Computed values

Pd$_{3}$Sn(111) on top of hexagonal MoS$_{2}$(0001); r2SCAN+rVV10; minimum interfacial distance 2.54 Å; interfacial dipole -0.03 eV
YAlO$_{3}$/Sr$_{0.5}$Ca$_{0.5}$Ti$_{0.25}$Ge$_{0.75}$O$_{3}$ heterostructure, pseudomorphic on YAlO$_{3}$(001); a dielectric-dependent hybrid + spin-orbit coupling; valence-band edge of YAlO$_{3}$ above that of Sr$_{0.5}$Ca$_{0.5}$Ti$_{0.25}$Ge$_{0.75}$O$_{3}$ -0.032 eV; calculated bandgap of YAlO$_{3}$ 8.063 eV; calculated bandgap of Sr$_{0.5}$Ca$_{0.5}$Ti$_{0.25}$Ge$_{0.75}$O$_{3}$ 5.246 eV